Compound & Symmetry & Functional & Volume [Å³ per atom] \\
\hline
Cd$_{2}$Hg$_{2}$SeTe$_{3}$ & Fmm2 & PET-OMAD-S (machine-learned potential) & 32.9 \\
Hf3Ta5N8 & Amm2 & DFT-r2SCAN & 10.9 \\